Calculated properties

OH-terminated α-cristobalite SiO₂(101) with 4.9 single Si-OH groups per nm², band of the O-H stretch of weakly hydrogen-bonded OH bonded to Al and Si (one mode per cell) at the reacting site after the step O-SiMe3* + AlMe2(OiPr) → O-AlMe(OiPr)* + SiMe4 (earlier: SiMe3(NMe2) binds at O-H and loses NMe2 as HNMe2), supercell cross-section 1.6 nm² by rev-vdW-DF2 (remark: not checked against measurements; the product may have lower forms) -> infrared intensity per cell for polarization perpendicular to the surface 0.4 km/mol
reaction Ru(Me-amd)2(CO)2* + O* → Ru(CH3NC(CH3)NCH2)(Me-amd)(CO)2* + OH* on Ru(0001), Me-amd: N,N'-dimethylacetamidinate by harmonic transition-state theory on optB88-vdW//rev-vdW-DF2 (remark: the same calculation in rev-vdW-DF2 missed its lab check on barriers; the barrier may be far too high, as the path may not begin at the reactant's lowest pose) -> log10 of the forward rate constant in s⁻¹ at 200 °C, per site at unit coverages -0.6, log10 of the forward rate constant in s⁻¹ at 300 °C, per site at unit coverages 1.8, log10 of the forward rate constant in s⁻¹ at 400 °C, per site at unit coverages 3.4, log10 of the reverse rate coefficient in s⁻¹ per surface site at 300 °C, for unit coverages of the reacting species 4.0
bare (1̄11)-oriented monoclinic HfO₂ surface, ordered monolayer of the carboxylic acid C12H25NO2 (R-COOH → RCOO* + H*, R = 11-aminoundecyl, H* on a surface anion), packing density 2.29 molecules/nm², 1 per supercell by BEEF-vdW on rev-vdW-DF2 geometries (remark: not checked against measurements) -> monolayer formation energy per molecule from the uncoated substrate and the vapor (negative values favorable) -2.76 eV
β-Si₃N₄(0001) with 6.0 × 10¹⁴ NH₂/cm² and 6.0 × 10¹⁴ NH/cm², etch step (*N)2HfF2 + HF(g) + H2O(g) → (*N)HfF3 + *NH + H2O(g) (HF breaking the Hf-N back bond, with H2O as the proton's relay; once the site has reacted with 1 HF; Hf in place of the reacting Si atom; the site also has a dative bond to *NH; the site also has a dative bond to *NH2), supercell cross-section 1.50 nm² by rev-vdW-DF2//r2SCAN+rVV10 (remark: not checked against measurements; other bonds change too) -> reaction energy E_rxn (separated reactants to separated products, best of the sites sampled) -1.38 eV